Calculated properties

Compound & Case & Functional & Remark & Result \\
\hline
amorphous WO3 with an OH density of 4.1 nm⁻², as a model of native W oxide & reaction O-H* + Ru(EtCp)(NC4H4) → O-Ru(EtCp)* + pyrrole (Ru(EtCp)(NC4H4) = (ethylcyclopentadienyl)(pyrrolyl)ruthenium), 1.46 nm² periodic slab, gas held at 10 Pa & transition-state theory on rev-vdW-DF2//r2SCAN+rVV10 & not checked against measurements; one patch of a glass that a learned potential made & Arrhenius activation energy of desorption of the gaseous product (250 °C) 0.70 eV; log10 of the rate constant of desorption of the gaseous product in s⁻¹ (250 °C) 11.0 \\
amorphous SiO2 with 4.1×10¹⁴ OH/cm² & reaction [C4H9O3P]H* + Hf(MeCp)2Me(OMe) → [C4H9O3P]Hf(MeCp)2(OMe)* + CH4 (Hf(MeCp)2Me(OMe) = methoxo(methyl)bis(methylcyclopentadienyl)hafnium) at a full inhibitor layer of butylphosphonic acid (bound by BuPO3H2 + OH* → PC4H10O3* + H2O; 3.4 per nm²), less one molecule per cell,, 1.45 nm² periodic slab, gas held at 10 Pa & transition-state theory on optB88-vdW//r2SCAN+rVV10 & not checked against measurements; one patch of a glass that a learned potential made; the slab has a lower form; with estimated vibrations & Arrhenius activation energy of desorption of the gaseous product (250 °C) 0.24 eV; log10 of the rate constant of desorption of the gaseous product in s⁻¹ (250 °C) 12.3 \\
amorphous TiO2 with 4.1×10¹⁴ OH/cm² & reaction [C4H11O3P]* + Ru(tmm)(CO)3 → [C4H11O3P]Ru(tmm)(CO)2* + CO (Ru(tmm)(CO)3 = tricarbonyl(trimethylenemethane)ruthenium) at a full inhibitor layer of butylphosphonic acid (bound by BuPO3H2 + OH* → PC4H10O3* + H2O; 3.4 per nm²), 1.46 nm² periodic slab, gas held at 10 Pa & transition-state theory on optB88-vdW//r2SCAN+rVV10 & not checked against measurements; one patch of a glass that a learned potential made; the separated products may be too high; with estimated vibrations & Arrhenius activation energy of desorption of the gaseous product (250 °C) 0.26 eV; log10 of the rate constant of desorption of the gaseous product in s⁻¹ (250 °C) 11.8 \\
aminated monoclinic HfO2(001), with 3.8 bridging NH2 and 3.8 bridging OH per nm² & reaction NH2* + BuSH → SBu* + NH3 (BuSH = butanethiol), 1.06 nm² cell, gas at 10 Pa & transition-state theory on HSE06-D3(BJ)//r2SCAN+rVV10 & not checked against measurements; the slab has a lower form & Arrhenius activation energy of desorption of the gaseous product (250 °C) 0.42 eV; log10 of the rate constant of desorption of the gaseous product in s⁻¹ (250 °C) 12.2 \\
TiN(111) with a full monolayer of O at the next-layer N lattice sites and 1/3 ML H bonded to O & reaction O-H* + MoO2Cl2 → O-MoO2Cl* + HCl, 0.93 nm² periodic slab, gas held at 10 Pa & transition-state theory on optB88-vdW//r2SCAN+rVV10 & not checked against measurements & Arrhenius activation energy of desorption of the gaseous product (250 °C) 0.44 eV; log10 of the rate constant of desorption of the gaseous product in s⁻¹ (250 °C) 10.8 \\
amorphous Al2O3 with 7.2×10¹⁴ OH/cm² & reaction O-H* + MoO2Cl2 → O-MoO2Cl* + HCl at a full inhibitor layer of butylamine (bound by BuNH2 + OH* → C4H10N* + H2O; 3.6 per nm²), less one molecule per cell,, 1.11 nm² periodic slab, gas held at 10 Pa & transition-state theory on rev-vdW-DF2//r2SCAN+rVV10 & not checked against measurements; one patch of a glass that a learned potential made; the separated products may be too high; the slab has a lower form; with estimated vibrations & Arrhenius activation energy of desorption of the gaseous product (400 °C) 0.57 eV; log10 of the rate constant of desorption of the gaseous product in s⁻¹ (400 °C) 11.4 \\
amorphous Ta2O5 with 4.7×10¹⁴ OH/cm² & reaction O-H* + Ru(EtCp)(NC4H4) → O-Ru(EtCp)* + pyrrole (Ru(EtCp)(NC4H4) = (ethylcyclopentadienyl)(pyrrolyl)ruthenium), 1.27 nm² periodic slab, gas held at 10 Pa & transition-state theory on optB88-vdW//r2SCAN+rVV10 & not checked against measurements; one patch of a glass that a learned potential made; the slab has a lower form & Arrhenius activation energy of desorption of the gaseous product (250 °C) 0.99 eV; log10 of the rate constant of desorption of the gaseous product in s⁻¹ (250 °C) 7.8 \\
hydroxylated monoclinic ZrO2(-111), with 4.5 bridging OH per nm² & reaction O-H* + MoO2Cl2 → O-MoO2Cl* + HCl at a full inhibitor layer of trimethoxy(propyl)silane (bound by Si(nPr)(OMe)3 + H* → SiC5H13O2* + CH4O; 2.3 per nm²), less one molecule per cell,, 1.33 nm² cell, gas at 10 Pa & transition-state theory on r2SCAN+rVV10 & not checked against measurements; with estimated vibrations & Arrhenius activation energy of desorption of the gaseous product (400 °C) 0.42 eV; log10 of the prefactor of desorption of the gaseous product in s⁻¹ (400 °C) 15.2; log10 of the rate constant of desorption of the gaseous product in s⁻¹ (400 °C) 12.1 \\
a-Si3N4 surface bearing 4.3 NH2 groups and 4.3 NH groups per nm² & reaction N-H* + Ru(EtCp)2 → N-Ru(EtCp)* + EtCpH (Ru(EtCp)2 = bis(ethylcyclopentadienyl)ruthenium) at a full inhibitor layer of HCOOH (bound by HCOOH + NH2* → CHO2* + NH3; 4.3 per nm²), less one molecule per cell,, 1.16 nm² periodic slab, gas held at 10 Pa & transition-state theory on ωB97M-V//r2SCAN+rVV10 & not checked against measurements; its edge-sharing tetrahedra may be unusually reactive; one patch of a glass that a learned potential made; the separated products may be too high; the slab has a lower form; with estimated vibrations & Arrhenius activation energy of desorption of the gaseous product (250 °C) 1.40 eV; log10 of the rate constant of desorption of the gaseous product in s⁻¹ (250 °C) 4.9 \\
amorphous InGaZnO4 with 6.9 OH per nm² & reaction [C6H6N]* + MoO2Cl2 → Cl* + [C6H6N]MoO2Cl at a full inhibitor layer of aniline (bound by aniline + OH* → C6H6N* + H2O; 4.3 per nm²), 1.16 nm² cell, gas at 10 Pa & transition-state theory on r2SCAN+rVV10 & not checked against measurements; one patch of a glass that a learned potential made; the slab has a lower form; with estimated vibrations & Arrhenius activation energy of desorption of the gaseous product (400 °C) 0.66 eV; log10 of the prefactor of desorption of the gaseous product in s⁻¹ (400 °C) 18.0; log10 of the rate constant of desorption of the gaseous product in s⁻¹ (400 °C) 13.0 \\
Cu2O(100) with 5.6 bridging OH/nm² (model of native copper oxide) & reaction OH* + aniline → NHPh* + H2O, 1.43 nm² periodic slab, gas held at 10 Pa & transition-state theory on optB88-vdW//r2SCAN+rVV10 & not checked against measurements & Arrhenius activation energy of desorption of the gaseous product (250 °C) 0.42 eV; log10 of the rate constant of desorption of the gaseous product in s⁻¹ (250 °C) 11.4 \\
amorphous MoO3 with 4.1 OH per nm² (a model of molybdenum's native oxide) & reaction OH* + BuPO3H2 → O2P(OH)Bu* + H2O (BuPO3H2 = butylphosphonic acid), 1.46 nm² cell, gas at 10 Pa & transition-state theory on rev-vdW-DF2//r2SCAN+rVV10 & not checked against measurements; one patch of a glass that a learned potential made; the path is probably at a poor site & Arrhenius activation energy of desorption of the gaseous product (250 °C) 1.00 eV; log10 of the rate constant of desorption of the gaseous product in s⁻¹ (250 °C) 7.4 \\
dimerized Si(100)-(2×1) surface saturated with one H atom per dimer atom & reaction Si-H* + RuCp2 → Si-Ru(C5H5)* + CpH (RuCp2 = bis(cyclopentadienyl)ruthenium), 1.18 nm² periodic slab, gas held at 10 Pa & transition-state theory on rev-vdW-DF2//r2SCAN+rVV10 & not checked against measurements & Arrhenius activation energy of desorption of the gaseous product (250 °C) 0.55 eV; log10 of the rate constant of desorption of the gaseous product in s⁻¹ (250 °C) 12.8 \\